First-principles data

DFT (r2SCAN) gives an O atom (bonded to 1 In, 1 Ga and 1 Zn; to 2 Ga and 1 Zn without the defect; 1.90 Å from the defect) at an O vacancy (charge +2; the missing O was bonded to 1 In, 1 Ga and 2 Zn; nearest metals Zn at 2.1 Å, In at 2.2 Å, Zn at 2.3 Å, Ga at 2.6 Å and Ga at 3.6 Å) in a-InGaZnO4 cooled at a rate of 3 × 10¹² K/s (remark: such values missed their lab check; a learned potential made the glass; includes a lasting rearrangement of the glass) an oxygen-17 quadrupolar coupling C_Q of 5.94 MHz and a quadrupolar asymmetry parameter ηQ of 0.37.